{"compound": "C15 Laves phase BaPt2(111)", "method": "r²SCAN", "work function [eV]": 2.42}
{"compound": "tetragonal spinel copper manganite(110)", "method": "r²SCAN", "surface formation energy [J/m^2]": 0.56}
{"compound": "Ir4ZnGa3", "space_group": "#123", "method": "r²SCAN", "crystal density [g/cm³]": 15.81, "signed distance to the hull of all other phases (positive above) [meV atom⁻¹]": -9, "cohesive energy per atom [eV per atom]": 5.26, "D(EF) [per eV per atom]": 0.14}
{"compound": "Sc3TaN4", "space_group": "#194", "method": "r2SCAN+rVV10", "G-modulus [GPa]": 193, "Young's modulus [GPa]": 463}
{"compound": "palladium diphosphide (PdP2)", "space_group": "#15", "system": "(10-1)-oriented surface", "method": "r²SCAN", "surface formation energy [J/m^2]": 1.29}
{"compound": "Dy2Rh3Si5", "space_group": "#15", "method": "r²SCAN", "bulk modulus K [GPa]": 160}
{"compound": "Zr6N", "space_group": "P-3m1", "system": "(11-20) surface", "method": "r²SCAN", "surface formation energy [J/m^2]": 1.85}
{"compound": "KLaMo2O8", "space_group": "#15", "method": "HSE", "calculated band gap Eg [eV]": 4.88}
{"compound": "Zr2TiO6", "space_group": "P42/mnm", "system": "(110) surface", "method": "r²SCAN", "ionization potential [eV]": 7.60}
{"compound": "magnesium methanide (Mg2C)", "space_group": "#225", "method": "r²SCAN", "ion-clamped dielectric constant (r²SCAN)": 7.74}
{"compound": "ordered Ge0.125Si0.875", "space_group": "#215", "system": "point defect Si_i", "method": "the study of a defect in DD-RSH-CAM (with r2SCAN's lattice and size correction)", "donor level below the CBM (DD-RSH-CAM) [eV]": 0.34, "DD-RSH-CAM depth of the defect's deepest level from the nearer band edge [eV]": 0.34}
{"compound": "Pb4Sn11TaTe16", "space_group": "Cm", "method": "r2SCAN+rVV10", "bulk modulus K [GPa]": 35}
{"compound": "Cu2InAlSe4(101)", "space_group": "#82", "method": "r²SCAN", "surface formation energy [J/m^2]": 0.43}
{"compound": "Ca6TiO8", "space_group": "Fm-3m", "method": "PBE0", "calculated band gap Eg [eV]": 6.01}
{"compound": "ordered Ga0.875Al0.125P", "space_group": "#216", "system": "point defect Co_Al", "method": "r2SCAN, against HSE06's band edges", "donor CTL below the CB minimum [eV]": 1.88, "acceptor level above the VBM [eV]": 0.39, "ionisation energy of the defect's deepest level with respect to the closer band edge [eV]": 0.39}
{"compound": "KTi5Te10", "space_group": "P-1", "method": "r2SCAN+rVV10", "remark": "the magnetic order is undecided", "maximum atomic magnetic moment μ_max [Bohr magnetons]": 0.30, "net magnetization [T]": 0.03, "modulus of the electron spin polarization P(EF) [%]": 55, "magnetic energy difference ΔE = E_other − EFM (lowest-energy other order) [meV per magnetic atom]": 0.0}
{"compound": "DyGa3(111)", "space_group": "#221", "method": "RPBE", "remark": "on (111), next to Dy and Ga", "RPBE energy of N2 fragments coadsorbed on neighboring sites [eV]": 0.07}
{"compound": "ZnGaPS", "space_group": "#160", "method": "HSE", "calculated smallest direct gap [eV]": 2.85}
{"compound": "lithium nickel vanadate (LiNiVO4)", "space_group": "#74", "method": "HSE", "calculated band gap Eg [eV]": 4.23}
{"compound": "Hg8Bi", "space_group": "P-1", "method": "r2SCAN+rVV10", "atomic volume [A^3/atom]": 26.4}
{"compound": "ScNi5", "space_group": "#216", "method": "r²SCAN", "calculated band gap Eg [eV]": 0.00}
{"compound": "MnV2O5(110)", "space_group": "#63", "method": "r2SCAN+U", "surface formation energy [J/m^2]": 0.84}
{"compound": "LiSc3Pt4", "space_group": "#229", "method": "r2SCAN+rVV10", "crystal density [g/cm³]": 11.59, "signed distance to the hull of all other phases (positive above) [meV atom⁻¹]": 59, "cohesive energy per atom [eV per atom]": 5.96, "D(EF) [per eV per atom]": 0.44}
{"compound": "C4N4Te", "space_group": "#19", "method": "HSE", "calculated band gap Eg [eV]": 2.25}